Simulation summary

We ran hybrid DFT (HSE06) on rhodium(III) sulfide (space group Pbcn) and found that its electronic permittivity is 15.9, its refractive index is 3.99, its birefringence is 0.141, its reflectance below the gap is 0.359 and its electronic polarisability is 15.7 Å³ per formula unit.
When MgCrTi(PO₄)₃ (space group R3c) is calculated with r2SCAN+U and HSE06, the electronic permittivity is 3.13, the ionic permittivity is 6.12, the refractive index is 1.77, the birefringence is 0.005, the reflectance below the gap is 0.077 and the electronic polarisability is 21.2 Å³ per formula unit.
When Cs₂LiAl₃F₁₂ (space group R3̄m) is calculated with hybrid DFT (HSE06), the electronic permittivity is 2.04, the refractive index is 1.43, the birefringence is 0.004, the reflectance below the gap is 0.031 and the electronic polarisability is 15.1 Å³ per formula unit.
When CaAlO(BO₃) (space group Ccc2) is calculated with hybrid DFT (HSE06), the electronic permittivity is 2.47, the refractive index is 1.57, the birefringence is 0.046, the reflectance below the gap is 0.050 and the electronic polarisability is 7.11 Å³ per formula unit.
When Cu₄O(PO₄)₂ (space group P1̄) is calculated with r2SCAN and HSE06, the electronic permittivity is 3.37, the refractive index is 1.84, the birefringence is 0.116, the reflectance below the gap is 0.087, the electronic polarisability is 17.9 Å³ per formula unit and the highest polar longitudinal frequency is 1178 cm-1.
We ran DFT (r2SCAN) on CaMg₂AsP (space group P3m1) and found that its electronic permittivity is 7.34, its ionic permittivity is 6.40, its refractive index is 2.71, its birefringence is 0.049, its reflectance below the gap is 0.212 and its electronic polarisability is 18.2 Å³ per formula unit.
When Ca₄MgS₅ (space group Immm) is calculated with DFT (r2SCAN), the electronic permittivity is 4.69, the refractive index is 2.17, the birefringence is 0.003, the reflectance below the gap is 0.136, the electronic polarisability is 29.0 Å³ per formula unit and the highest polar longitudinal frequency is 367 cm-1.
When RbGaH₂AsO₄F₃ (space group C2/c) is calculated with hybrid DFT (HSE06), the electronic permittivity is 2.25, the refractive index is 1.50, the birefringence is 0.054, the reflectance below the gap is 0.040 and the electronic polarisability is 11.3 Å³ per formula unit.
When RbYS₂ (space group R3̄m) is calculated with r2SCAN and r2SCAN+rVV10, the electronic permittivity is 4.45, the ionic permittivity is 6.15, the refractive index is 2.11, the birefringence is 0.206, the reflectance below the gap is 0.127 and the electronic polarisability is 13.8 Å³ per formula unit.
We ran DFT (r2SCAN) on Sn₅(PO₄)₆ (space group R3̄) (remark: has imaginary modes) and found that its electronic permittivity is 2.93, its refractive index is 1.71, its birefringence is 0.030, its reflectance below the gap is 0.069, its electronic polarisability is 43.8 Å³ per formula unit and its highest polar longitudinal frequency is 1250 cm-1.
We ran hybrid DFT (HSE06) on BiMnSe₂I (space group C2/m) and found that its electronic permittivity is 9.14, its refractive index is 3.02, its birefringence is 0.428, its reflectance below the gap is 0.253 and its electronic polarisability is 23.9 Å³ per formula unit.
When C₅H₉ErN₂O₈ (space group C222₁) is calculated with r2SCAN and r2SCAN+rVV10, the electronic permittivity is 2.50, the ionic permittivity is 3.49, the refractive index is 1.58, the birefringence is 0.072, the reflectance below the gap is 0.051 and the electronic polarisability is 19.8 Å³ per formula unit.
We ran r2SCAN and HSE06 on Mn2GeS4 (space group Pnma) and found that its electronic permittivity is 6.00, its ionic permittivity is 6.32, its refractive index is 2.45, its birefringence is 0.159, its reflectance below the gap is 0.177 and its electronic polarisability is 21.1 Å³ per formula unit.
When FeB₂O₄ (space group P1̄) is calculated with hybrid DFT (HSE06), the electronic permittivity is 3.36, the refractive index is 1.83, the birefringence is 0.050, the reflectance below the gap is 0.086 and the electronic polarisability is 5.96 Å³ per formula unit.
When Ba₃AgNb₂O₉ (space group C2/m) is calculated with hybrid DFT (HSE06), the electronic permittivity is 5.01, the refractive index is 2.24, the birefringence is 0.234, the reflectance below the gap is 0.146 and the electronic polarisability is 29.8 Å³ per formula unit.
We ran hybrid DFT (HSE06) on half-Heusler TiRhSb (space group F-43m) and found that its electronic permittivity is 15.9, its refractive index is 3.99, its birefringence is 0.000, its reflectance below the gap is 0.359 and its electronic polarisability is 11.3 Å³ per formula unit.
We ran hybrid DFT (HSE06) on ZnVO3 (space group Cmcm) and found that its electronic permittivity is 3.46, its refractive index is 1.86, its birefringence is 0.090, its reflectance below the gap is 0.090 and its electronic polarisability is 7.49 Å³ per formula unit.
When NaSm3SiS7 (space group P63) is calculated with DFT (r2SCAN), the electronic permittivity is 6.30, the ionic permittivity is 8.92, the refractive index is 2.51, the birefringence is 0.020, the reflectance below the gap is 0.185 and the electronic polarisability is 39.0 Å³ per formula unit.
We ran r2SCAN+rVV10 and HSE06 on Yb(OH)2Cl (space group Pnma) and found that its electronic permittivity is 3.29, its ionic permittivity is 6.88, its refractive index is 1.81, its birefringence is 0.059, its reflectance below the gap is 0.084 and its electronic polarisability is 7.00 Å³ per formula unit.
When CsIn(HPO₄)₂ (space group P1̄) is calculated with DFT (r2SCAN), the electronic permittivity is 2.62, the ionic permittivity is 4.60, the refractive index is 1.62, the birefringence is 0.025, the reflectance below the gap is 0.056 and the electronic polarisability is 15.5 Å³ per formula unit.
We ran hybrid DFT (HSE06) on Au2In2Se3S (space group C2) and found that its electronic permittivity is 7.40, its refractive index is 2.72, its birefringence is 0.086, its reflectance below the gap is 0.214 and its electronic polarisability is 33.7 Å³ per formula unit.
When BaCaAg₂P₂ (space group P3̄m1) is calculated with DFT (r2SCAN), the electronic permittivity is 11.5, the ionic permittivity is 17.0, the refractive index is 3.40, the birefringence is 0.526, the reflectance below the gap is 0.297 and the electronic polarisability is 26.0 Å³ per formula unit.
We ran DFT (r2SCAN) on Y₂SnF₈ (space group C2/m) (remark: has imaginary modes) and found that its electronic permittivity is 2.93, its refractive index is 1.71, its birefringence is 0.058, its reflectance below the gap is 0.069, its electronic polarisability is 13.4 Å³ per formula unit and its highest polar longitudinal frequency is 494 cm-1.
When chalcopyrite zinc silicon nitride is calculated with DFT (r2SCAN), the electronic permittivity is 4.85, the ionic permittivity is 4.38, the refractive index is 2.20, the birefringence is 0.032, the reflectance below the gap is 0.141 and the electronic polarisability is 5.49 Å³ per formula unit. Experiment gives ZnSiN2 (Pna21) a refractive index of 2.18 (film, at 676.4 nm, in the basal plane, TM guided mode, assumed to be n_y).
When LiTbO₂ (space group Pnma) is calculated with DFT (r2SCAN), the electronic permittivity is 3.59, the ionic permittivity is 11.1, the refractive index is 1.89, the birefringence is 0.114, the reflectance below the gap is 0.095 and the electronic polarisability is 5.56 Å³ per formula unit.
When CsSmCdTe3 (space group Cmcm) is calculated with r2SCAN and r2SCAN+rVV10, the electronic permittivity is 6.14, the ionic permittivity is 5.85, the refractive index is 2.48, the birefringence is 0.412, the reflectance below the gap is 0.181 and the electronic polarisability is 34.1 Å³ per formula unit.
We ran hybrid DFT (HSE06) on FeTiF₆ (space group C2) and found that its electronic permittivity is 2.62, its refractive index is 1.62, its birefringence is 0.036, its reflectance below the gap is 0.056 and its electronic polarisability is 8.52 Å³ per formula unit.
We ran DFT (r2SCAN) on SrSi2B2O8 (space group Pnma) and found that its electronic permittivity is 2.67, its ionic permittivity is 3.95, its refractive index is 1.63, its birefringence is 0.005, its reflectance below the gap is 0.058 and its electronic polarisability is 12.3 Å³ per formula unit. In experiments on it, the refractive index is 1.627 (at 589 nm, middle principal value).
We ran r2SCAN+U and HSE06 on FeV3(PO4)6 (space group R3) and found that its electronic permittivity is 4.35, its ionic permittivity is 17.4, its refractive index is 2.08, its birefringence is 0.067, its reflectance below the gap is 0.124 and its electronic polarisability is 54.1 Å³ per formula unit.
When MgZnF4 (space group Pnc2) is calculated with hybrid DFT (HSE06), the electronic permittivity is 2.12, the refractive index is 1.46, the birefringence is 0.011, the reflectance below the gap is 0.035 and the electronic polarisability is 4.30 Å³ per formula unit. When MgZnF4 (phase not stated) is measured, the refractive index is 1.41 (at 589 nm, greatest principal value).
We ran DFT (r2SCAN) on BiTeO4 (space group Cc) and found that its electronic permittivity is 5.27, its ionic permittivity is 29.0, its refractive index is 2.30, its birefringence is 0.155, its reflectance below the gap is 0.155 and its electronic polarisability is 11.8 Å³ per formula unit.
When BaMo(BO₃)₂ (space group P1̄) is calculated with r2SCAN+U and HSE06, the electronic permittivity is 3.50, the ionic permittivity is 8.05, the refractive index is 1.87, the birefringence is 0.228, the reflectance below the gap is 0.092 and the electronic polarisability is 13.8 Å³ per formula unit.